Calculated properties

* TiNbSb (I4/mmm): rev-vdW-DF2 heat of formation -0.32 eV/atom
* FeRu3Cu2Al6 (I4mm): r2SCAN meta-GGA heat of formation -0.52 eV/atom